DFT results

optB88-vdW gives Lu₃FeSb (space group Pm-3m, No. 221) a bulk modulus K of 63 GPa.

PBEsol gives Ga₄Al₂As₅Sb (space group P3m1, No. 156) a bulk modulus K of 65 GPa.

PBEsol gives ordered Cd₀.₅Zn₀.₅Al₂O₄ (space group F-43m, No. 216) a bulk modulus K of 193 GPa.

PBEsol gives In₅NP₄ (space group Imm2, No. 44) a bulk modulus K of 74 GPa.

PBEsol predicts that BaYAgS₃ (space group Cmcm, No. 63) has a bulk modulus K of 57 GPa.

PET-OMat-S (machine-learned potential) predicts that SrLiZn (space group P4/nmm, No. 129) has a bulk modulus K of 21 GPa.

HSE06 predicts that Sc₄S (space group R-3m, No. 166) has a bulk modulus K of 66 GPa.

PET-MAD-S 1.6 (machine-learned potential) gives Mo2SiP (space group Pmn21) a bulk modulus K of 199 GPa.

r2SCAN predicts that NbCoSn (space group F-43m) has a bulk modulus K of 170 GPa.

rVV10 predicts that CuSnGe2O6 (space group R3) has a bulk modulus K of 89 GPa.

PBEsol gives ordered Ba₂SiSe₃.₅S₀.₅ (space group Pm, No. 6) a bulk modulus K of 30 GPa.

PBEsol gives W5Mo3 (space group P-4m2) a bulk modulus K of 301 GPa.

PBEsol predicts that ordered AlP₀.₂As₀.₆Sb₀.₂ (space group R3m, No. 160) has a bulk modulus K of 70 GPa.

HSE06 gives MgRu₂Ge₂ (space group I4/mmm, No. 139) a bulk modulus K of 145 GPa.

PBEsol gives CaRu2Sb2 (space group I4/mmm) a bulk modulus K of 103 GPa.

PBEsol gives ScAsO₃ (space group R3m, No. 160) a bulk modulus K of 90 GPa.

PBEsol predicts that MnPd5 (space group Cmmm) has a bulk modulus K of 188 GPa.

PBEsol predicts that Sr4BaO5 (space group I4/mmm) has a bulk modulus K of 88 GPa.

PBEsol gives BaSr3Sn2Te6 (space group Cm) a bulk modulus K of 37 GPa.

PET-OMat-S (machine-learned potential) gives HfSiGe₂O₈ (space group P2/m, No. 10) a bulk modulus K of 219 GPa.

HSE06 gives Ag₂AcLaSe₄ (space group P2/m, No. 10) a bulk modulus K of 49 GPa.

PBEsol predicts that AlInSbBi (space group Pmm2) has a bulk modulus K of 43 GPa.

PBEsol gives TaNb₂W₂Mo (space group Cmmm, No. 65) a bulk modulus K of 249 GPa.

PBEsol gives AgGaSnS₄ (space group I-4, No. 82) a bulk modulus K of 34 GPa.

SevenNet-l3i5 (machine-learned potential) predicts that Rb₂PdF₆ (space group P-3m1, No. 164) has a bulk modulus K of 20 GPa.

PET-MAD-S 1.6 (machine-learned potential) gives TiTaRuAl (space group Pmmm) (remark: doubtful: it relaxed to a cell whose proportions differ from the given one's by over 8%) a bulk modulus K of 170 GPa.

PET-OMAD-S (machine-learned potential) predicts that LuInSe₂ (space group Cm, No. 8) has a bulk modulus K of 40 GPa.

PBEsol predicts that Rb₂YScS₄ (space group P-3m1, No. 164) has a bulk modulus K of 49 GPa.

MACE-MPA-0 (machine-learned potential) predicts that CsCa2TaO5 (space group Immm) has a bulk modulus K of 106 GPa.

r2SCAN predicts that Co5PtCu6 (space group P-62m) has a bulk modulus K of 180 GPa.

EAM (force field) gives Al4PtNi (space group Cmmm) (remark: doubtful: it relaxed to a cell whose proportions differ from the given one's by over 8%) a bulk modulus K of 135 GPa.

optB88-vdW gives Cu2HgSnSe2Te2 (space group Fmm2) a bulk modulus K of 45 GPa.